MgO (Fm-3m), C on O's site | r2SCAN with HSE06 band edges (remark: the host's gap may be too narrow) | (+1/0) donor level above the valence band 2.63 eV | (+1/0) donor level below the conduction band 3.91 eV | (0/-1) acceptor level above the valence band 3.88 eV | (0/-1) acceptor level below the conduction band 2.66 eV | (-1/-2) double acceptor level above the valence band 5.12 eV | (-1/-2) double acceptor level below the conduction band 1.42 eV